DFT results

We ran DFT-r2SCAN on the (100) surface of Nb4Ru5Co [C2/m] (13.3 Å film) and found that its average distance from each atom to its closest neighbor is 2.557 angstrom, its distance between the top and bottom atomic planes of the slab is 11.89 angstrom and its minimum distance between any two atoms is 2.489 angstrom. When AuGe$_{2}$In$_{3}$Sr$_{3}$(10$\bar{1}$0) [#189] (thickness t = 13.0 Å) is calculated with DFT-r2SCAN, the average distance from each atom to its closest neighbor is 2.967 angstrom, the distance between the top and bottom atomic planes of the slab is 12.03 angstrom and the minimum distance between any two atoms is 2.784 angstrom. We ran DFT-PBEsol on the (100) surface of Ca2CuFeO3S [P4/nmm] (3.7 Å film) and found that its average distance from each atom to its closest neighbor is 2.060 angstrom, its distance between the top and bottom atomic planes of the slab is 4.606 angstrom and its minimum distance between any two atoms is 1.853 angstrom. When In$_{2}$S$_{4}$Te(100) [#87] (thickness t = 10.9 Å) is calculated with DFT-r2SCAN, the average distance from each atom to its closest neighbor is 2.479 angstrom, the distance between the top and bottom atomic planes of the slab is 10.04 angstrom and the minimum distance between any two atoms is 2.421 angstrom. We ran DFT-PBEsol on a (11$\bar{2}$0)-oriented slab of BaCdOS (slab thickness of about 8 Å, indexed in the ordered cell, Ba atoms nearest the surface replaced with Ca) and found that its average distance from each atom to its closest neighbor is 2.237 angstrom, its vertical distance between the top and bottom atoms is 6.252 angstrom and its nearest-neighbor distance between a substituted site and the rest of the film is 2.121 angstrom. When a two-dimensional structure of FTi [#166] (2-layer slab) is calculated with r2SCAN+D3(BJ), the average distance from each atom to its closest neighbor is 2.093 angstrom, the vertical distance between the top and bottom atoms is 11.47 angstrom and the average layer spacing d$_{avg}$ is 6.884 angstrom. We ran DFT-HSE06 on the (010) surface of Y2ScAlO6 [P21/c] (5.5 Å film) and found that its average distance from each atom to its closest neighbor is 1.939 angstrom, its distance between the top and bottom atomic planes of the slab is 4.612 angstrom and its minimum distance between any two atoms is 1.800 angstrom. We ran DFT-PBEsol on CrI$_{6}$TlV(11$\bar{2}$0) [#149] (thickness t = 14.2 Å) and found that its average distance from each atom to its closest neighbor is 2.759 angstrom, its distance between the top and bottom atomic planes of the slab is 14.03 angstrom and its minimum distance between any two atoms is 2.614 angstrom. When AlAs$_{3}$In$_{4}$Sb$_{2}$(010) [#8] (thickness t = 6.5 Å) is calculated with DFT-r2SCAN, the average distance from each atom to its closest neighbor is 2.609 angstrom, the distance between the top and bottom atomic planes of the slab is 5.240 angstrom and the minimum distance between any two atoms is 2.424 angstrom. We ran DFT-r2SCAN on Ag$_{2}$Al(100) [#12] (thickness t = 9.9 Å) and found that its average distance from each atom to its closest neighbor is 2.699 angstrom, its distance between the top and bottom atomic planes of the slab is 8.793 angstrom and its minimum distance between any two atoms is 2.643 angstrom. When Al$_{2}$ScSi(100) [#119] (thickness t = 3.9 Å) is calculated with DFT-r2SCAN, the average distance from each atom to its closest neighbor is 2.709 angstrom, the distance between the top and bottom atomic planes of the slab is 2.366 angstrom and the minimum distance between any two atoms is 2.638 angstrom. We ran DFT-PBEsol on a (001)-oriented slab of GeSbY$_{2}$ (slab thickness of about 8 Å, indexed in the ordered cell, Y atoms nearest the surface replaced with Sc) and found that its average distance from each atom to its closest neighbor is 2.832 angstrom, its vertical distance between the top and bottom atoms is 6.718 angstrom and its nearest-neighbor distance between a substituted site and the rest of the film is 2.870 angstrom. When NiRuY$_{2}$(110) [#225] (thickness t = 7.1 Å) is calculated with DFT-r2SCAN, the average distance from each atom to its closest neighbor is 2.839 angstrom, the distance between the top and bottom atomic planes of the slab is 4.881 angstrom and the minimum distance between any two atoms is 2.738 angstrom. When the (11-20) surface of Al4NP3 [R3m] (5.5 Å film) is calculated with DFT-PBEsol, the average distance from each atom to its closest neighbor is 2.151 angstrom, the distance between the top and bottom atomic planes of the slab is 4.370 angstrom and the minimum distance between any two atoms is 1.813 angstrom. We ran DFT-PBEsol on the (110) surface of MgAl2GeO6 [C2/c] (12.5 Å film) and found that its average distance from each atom to its closest neighbor is 1.781 angstrom, its distance between the top and bottom atomic planes of the slab is 12.05 angstrom and its minimum distance between any two atoms is 1.683 angstrom. When Bi$_{4}$Sc$_{5}$Se(100) [#139] (thickness t = 8.3 Å) is calculated with DFT-r2SCAN, the average distance from each atom to its closest neighbor is 2.868 angstrom, the distance between the top and bottom atomic planes of the slab is 7.014 angstrom and the minimum distance between any two atoms is 2.697 angstrom. We ran r2SCAN+D3(BJ) on a two-dimensional structure of C$_{2}$CuF$_{6}$O$_{6}$S$_{2}$ [#2] (layer number N = 1) and found that its average distance from each atom to its closest neighbor is 1.424 angstrom, its vertical distance between the top and bottom atoms is 7.911 angstrom, its a is 4.750 angstrom and its cell parameter along the b axis is 4.910 angstrom. We ran DFT-PBEsol on the (100) surface of UCoP2 [P4/nmm] (3.6 Å film) and found that its average distance from each atom to its closest neighbor is 2.314 angstrom, its distance between the top and bottom atomic planes of the slab is 2.938 angstrom and its minimum distance between any two atoms is 2.156 angstrom. When Hf$_{8}$Sn(100) [#139] (thickness t = 9.5 Å) is calculated with DFT-PBEsol, the average distance from each atom to its closest neighbor is 3.010 angstrom, the distance between the top and bottom atomic planes of the slab is 7.644 angstrom and the minimum distance between any two atoms is 2.952 angstrom. When the (110) surface of MnRhPtAl [F-43m] (6.4 Å film) is calculated with DFT-PBEsol, the average distance from each atom to its closest neighbor is 2.564 angstrom, the distance between the top and bottom atomic planes of the slab is 4.548 angstrom and the minimum distance between any two atoms is 2.497 angstrom. We ran DFT-HSE06 on As$_{2}$Cs$_{2}$In$_{2}$O(010) [#12] (thickness t = 10.8 Å) and found that its average distance from each atom to its closest neighbor is 2.534 angstrom, its distance between the top and bottom atomic planes of the slab is 9.056 angstrom and its minimum distance between any two atoms is 2.012 angstrom. When CaGe$_{2}$NiSi(100) [#107] (thickness t = 6.3 Å) is calculated with DFT-r2SCAN, the average distance from each atom to its closest neighbor is 2.473 angstrom, the distance between the top and bottom atomic planes of the slab is 4.470 angstrom and the minimum distance between any two atoms is 2.249 angstrom. When BaLaTe$_{2}$(11$\bar{2}$0) [#166] (thickness t = 9.3 Å) is calculated with DFT-r2SCAN, the average distance from each atom to its closest neighbor is 3.234 angstrom, the distance between the top and bottom atomic planes of the slab is 7.284 angstrom and the minimum distance between any two atoms is 3.109 angstrom. We ran DFT-r2SCAN on Al$_{2}$GeMgN$_{4}$(100) [#121] (thickness t = 9.0 Å) and found that its average distance from each atom to its closest neighbor is 1.846 angstrom, its distance between the top and bottom atomic planes of the slab is 8.830 angstrom and its minimum distance between any two atoms is 1.747 angstrom.